HISS predicts that Ge on N's site in β-Si3N4 [P63/m] (on the N site with 3 Si neighbours at a mean 1.73 Å, net spin 1 μB at charge 0 and 0 μB at charge -1, in a metastable form at charge -1) (remark: one charge is never the lowest (negative U); such values missed their lab check) has an emission width at 0 K (electron capture at charge 0) of 0.61 eV and an emission width at 0 K (hole capture at charge -1) of 0.61 eV. HSE06 gives a pair made of a Zr-on-Hf substitution and an O-site vacancy in monoclinic HfO2 [P2_1/c] (O site with 4 Hf ligands, mean bond length 2.20 Å, net spin moment 1 μB when the charge is +1 and 0 μB when it is 0, metastable geometry at charge +1) (remark: such values missed their lab check) an emission width at 0 K (electron capture at charge +1) of 0.48 eV.